First-principles data

Calculations on HfMo3N4 (space group P2/m, monoclinic) (shear strain of +4.5% between the [001] and [010] directions) with MS2 yield a D(E) averaged from about 0.2 eV below to about 0.2 eV above E_F of 0.426 states/eV per atom.